{"formula": "α-cristobalite SiO2(101) with a single-silanol density of 4.9 nm⁻²", "case": "gain peak (mostly the antisymmetric deformation of CH3 bonded to C) in the infrared difference spectrum (after less before, reacting groups only, field normal to the surface, 20 cm-1 line width) of the step O-H* + SiMe3(NEt2) → O-SiMe2(NEt2)* + CH4, 1.6 nm² cell", "xc": "r2SCAN+rVV10", "remark": "not checked against measurements; the product may have lower forms", "IR intensity gained per cell (single-line equivalent at equal height) [km/mol]": 5.4}